Simulation summary

compound	system	method	remark	result
clean ruthenium (0001) surface	reaction Hacac → acac* + H* (by O-H scission; Hacac = acetylacetone (enol)), 1.01 nm² supercell, gas pressure 10 Pa	transition-state theory on optB88-vdW//r2SCAN+rVV10	r2SCAN+rVV10 missed its lab check on sticking probabilities; assumes that the H is carried off; with estimated vibrations	log10 of the net rate per site in s⁻¹, ignoring competing reactions (150 °C) 3.5; log10 of the net rate per site in s⁻¹, ignoring competing reactions (250 °C) 4.2; log10 of the net rate per site in s⁻¹, ignoring competing reactions (350 °C) 3.4; log10 of the net rate per site in s⁻¹, ignoring competing reactions (450 °C) 2.6
methylated amorphous SiO2 (a model of SiOCH), with 2.8 Si-CH3 and 1.4 OH per nm²	reaction Ru(PhEt)(Et-chd) → Ru(PhEt)* + Et-chd (Ru(PhEt)(Et-chd) = (1-ethyl-1,4-cyclohexadiene)(ethylbenzene)ruthenium) at a full inhibitor layer of bis(dimethylamino)dimethylsilane (bound by SiMe2(NMe2)2 + H* → SiC4H12N* + C2H7N; 0.7 per nm²), 1.45 nm² cell, gas at 10 Pa	transition-state theory on r2SCAN+rVV10	not checked against measurements; a spectator ligand has slipped on or left its metal; no saddle was found; one patch of a glass that a learned potential made; the products lie above the transition state; the slab may have a lower form; with estimated vibrations	log10 of the net rate per site in s⁻¹, ignoring competing reactions (150 °C) -38.7; log10 of the net rate per site in s⁻¹, ignoring competing reactions (250 °C) -31.3; log10 of the net rate per site in s⁻¹, ignoring competing reactions (350 °C) -26.3
a-Si₃N₄ with an areal density of 4.3 per nm² for NH₂ and 4.3 per nm² for NH	reaction N-H* + Mo(NtBu)2(NMe2)2 → N-Mo(NtBu)2(NMe2)* + HNMe2 (Mo(NtBu)2(NMe2)2 = bis(tert-butylimido)bis(dimethylamido)molybdenum) at a full inhibitor layer of acetylacetone (enol) (bound by Hacac + NH2* → C5H7O2* + NH3; 3.4 per nm²), 1.16 nm² supercell, gas pressure 10 Pa	transition-state theory on HSE06-D3(BJ)//r2SCAN+rVV10	not checked against measurements; crowded by its periodic images; from a constrained structure, not a true saddle; its edge-sharing tetrahedra may be unusually reactive; one patch of a glass that a learned potential made; the final products' energy is unknown; the slab has a lower form; with estimated vibrations	log10 of the net rate per site in s⁻¹, ignoring competing reactions (150 °C) -85.7; log10 of the net rate per site in s⁻¹, ignoring competing reactions (250 °C) -70.3; log10 of the net rate per site in s⁻¹, ignoring competing reactions (350 °C) -59.8
clean tungsten (110) surface	reaction HfCp(NMe2)3 → C11H22HfN3* + H* (by C-H scission; HfCp(NMe2)3 = (cyclopentadienyl)tris(dimethylamido)hafnium) at a full inhibitor layer of 3-hexyne (bound by hexyne → C6H9* + ½ H2; 3.4 per nm²), 1.48 nm² supercell, gas pressure 10 Pa	transition-state theory on rev-vdW-DF2//r2SCAN+rVV10	not checked against measurements; a product has no bond to the surface, and might desorb; assumes that the H is carried off; with estimated vibrations	log10 of the net rate per site in s⁻¹, ignoring competing reactions (150 °C) -30.2; log10 of the net rate per site in s⁻¹, ignoring competing reactions (250 °C) -25.8; log10 of the net rate per site in s⁻¹, ignoring competing reactions (350 °C) -22.8
amorphous HfO₂ with 6.7 OH per 100 Å² of surface	reaction O-H* + Hf(MeCp)2Me(OMe) → O-Hf(MeCp)2(OMe)* + CH4 (Hf(MeCp)2Me(OMe) = methoxo(methyl)bis(methylcyclopentadienyl)hafnium), 1.19 nm² supercell, gas pressure 10 Pa	transition-state theory on rev-vdW-DF2//r2SCAN+rVV10	this method missed its lab check on sticking probabilities; a lower path may exist; one patch of a glass that a learned potential made; with estimated vibrations	log10 of the net rate per site in s⁻¹, ignoring competing reactions (150 °C) 0.1; log10 of the net rate per site in s⁻¹, ignoring competing reactions (250 °C) -0.8; log10 of the net rate per site in s⁻¹, ignoring competing reactions (350 °C) -1.4; log10 of the net rate per site in s⁻¹, ignoring competing reactions (450 °C) -1.9
bare TiN(100)	reaction Ru(EtCp)2 → C14H17Ru* + H* (by C-H scission, on the surface's metal atoms; Ru(EtCp)2 = bis(ethylcyclopentadienyl)ruthenium) at a full inhibitor layer of trimethoxy(phenyl)silane (bound by SiPh(OMe)3 → SiC8H11O2* + CH3O*; 1.1 per nm²), less one molecule per cell,, 1.78 nm² cell, gas at 10 Pa	transition-state theory on r2SCAN+rVV10	not checked against measurements; assumes that the H is carried off; from a constrained structure, not a true saddle; other bonds change too; with estimated vibrations	log10 of the net rate per site in s⁻¹, ignoring competing reactions (150 °C) 2.1; log10 of the net rate per site in s⁻¹, ignoring competing reactions (250 °C) 1.7; log10 of the net rate per site in s⁻¹, ignoring competing reactions (350 °C) 1.3
hydroxylated monoclinic ZrO₂(1̄11) facet bearing 4.5 bridging OH groups per square nanometer	reaction Ru(tmm)(CO)3 → Ru(tmm)(CO)2* + CO (Ru(tmm)(CO)3 = tricarbonyl(trimethylenemethane)ruthenium) at a full inhibitor layer of butylphosphonic acid (bound by BuPO3H2 + OH* → PC4H10O3* + H2O; 4.5 per nm²), 1.33 nm² supercell, gas pressure 10 Pa	transition-state theory on ωB97M-V//r2SCAN+rVV10	not checked against measurements; a surface atom is drawn up, over an unknown barrier; from a constrained structure, not a true saddle; the final products' energy is unknown; the reference layer relaxed to a lower form; with estimated vibrations	log10 of the net rate per site in s⁻¹, ignoring competing reactions (150 °C) -93.5; log10 of the net rate per site in s⁻¹, ignoring competing reactions (250 °C) -75.8; log10 of the net rate per site in s⁻¹, ignoring competing reactions (350 °C) -63.7
amorphous Al₂O₃ with 7.2 OH per 100 Å² of surface	reaction O-H* + Ru(EtCp)2 → O-Ru(EtCp)* + EtCpH (Ru(EtCp)2 = bis(ethylcyclopentadienyl)ruthenium) at a full inhibitor layer of acetylacetone (enol) (bound by Hacac + OH* → C5H7O2* + H2O; 3.6 per nm²), less one molecule per cell,, 1.11 nm² supercell, gas pressure 10 Pa	transition-state theory on r2SCAN+rVV10	not checked against measurements; an unconfirmed saddle; one patch of a glass that a learned potential made; the separated products may be too high; the slab has a lower form; with estimated vibrations	log10 of the net rate per site in s⁻¹, ignoring competing reactions (150 °C) -28.4; log10 of the net rate per site in s⁻¹, ignoring competing reactions (250 °C) -23.3; log10 of the net rate per site in s⁻¹, ignoring competing reactions (350 °C) -20.0
clean molybdenum (110) surface	reaction Ru(tmm)(CO)3 → Ru(tmm)(CO)2* + CO* (Ru(tmm)(CO)3 = tricarbonyl(trimethylenemethane)ruthenium) at a full inhibitor layer of butylphosphonic acid (bound by BuPO3H2 → PC4H10O3* + ½ H2; 5.9 per nm²), less one molecule per cell,, 1.54 nm² supercell, gas pressure 10 Pa	transition-state theory on optB88-vdW//r2SCAN+rVV10	not checked against measurements; a structure isn't fully relaxed; from a constrained structure, not a true saddle; the final products' energy is unknown; the inhibitors move aside, over an unknown barrier; the reference layer relaxed to a lower form; with estimated vibrations	log10 of the net rate per site in s⁻¹, ignoring competing reactions (150 °C) -79.9; log10 of the net rate per site in s⁻¹, ignoring competing reactions (250 °C) -65.2; log10 of the net rate per site in s⁻¹, ignoring competing reactions (350 °C) -55.2